Computed values

ωB97M-V/SMD//B3LYP-D4 gives H3O⁺-assisted hydrolysis of In(OH)2(H2O)–SbH2 (a cluster mimicking InSb) at the In–Sb bond in water (hydrolysis reaction, 3 additional explicit waters, etchant concentration 1 mol/L) (remark: this method missed its lab check; the metal has fewer neighbors than in many solids, so may react far more easily than its film; the metal may hold too few waters; ωB97M-V's barriers on metals are below measured ones) a gas-phase electronic contribution to ΔG‡ at 25 °C of 189.8 kJ/mol, an implicit solvation contribution to the free energy barrier at 25 °C of -45.4 kJ/mol, a ZPE contribution to ΔG‡ at 25 °C of -20.4 kJ/mol, a thermal enthalpy term ΔH‡_therm of the Gibbs energy of activation at 25 °C of -0.1 kJ/mol and an entropic barrier −TΔS‡ at 25 °C of 0.6 kJ/mol.